First-principles data

| Crystal | System | Functional | Remark | Average bond length at the Sb sites [angstrom] | Sb effective coordination number | Average bond length at the Sc sites [angstrom] | Sc effective coordination number |
|---|---|---|---|---|---|---|---|
| anatase-type TiO₂ with Ti-site co-doping by 4 Sc and 4 Sb per 8 formula units | most stable ordering identified (I4̄m2), optimized at zero stress | r2SCAN+rVV10 | not checked against measurements | 1.981 | 6 | 2.094 | 5.8 |